Calculated properties

| formula | symmetry | functional | remark | enthalpy of formation [eV/atom] |
|---|---|---|---|---|
| Mg2PCl | #156 | RPBE | doubtful: it includes the strain energy of another functional's geometry | -1.05 |
| ordered Ga0.6Al0.4As | #160 | PBE | - | -0.40 |
| Li6Sb2Se5S | #1 | PBEsol | - | -0.86 |
| Ni6GeSi5 | #6 | PBE | - | -0.40 |
| In2Ga3AlSbAs5 | Cm | PBEsol | - | -0.21 |
| AsSbSe2Te | R3m | PBE+D3(BJ) | - | -0.12 |
| Ge2SnN4 | #6 | MACE-MPA-0 (machine-learned potential) | - | 0.04 |
| Pb4SnS5 | R-3m | PBE | - | -0.51 |